{"compound": "ordered Hf₀.₅Zr₀.₅O₂", "space_group": "No. 7", "system": "defect pair of a substitutional F impurity at the O site and a substitutional Al impurity at the Hf site (FO–AlHf), polar orthorhombic phase, Hf and Zr in alternate (001) planes, charge 0, on the O site with 2 Hf at 2.04 to 2.13 Å and 1 Zr at 2.17 Å", "method": "DFT-r2SCAN", "remark": "such values missed their lab check, which had only other elements", "initial-state Zr 3d core-level binding energy shift relative to the pristine crystal for an atom 3.2 Å from the defect center [eV]": 0.16, "initial-state Zr 3d core-level binding energy shift relative to the pristine crystal for an atom 3.7 Å from the defect center [eV]": -0.24}
{"compound": "monoclinic ZrO₂", "system": "substitutional vanadium impurity at the Zr site, charge +1", "method": "DFT-r2SCAN", "remark": "such values missed their lab check, which had only other elements", "initial-state Zr 3d core-level binding energy shift relative to the pristine crystal for an atom 3.9 Å from the defect center [eV]": 0.41}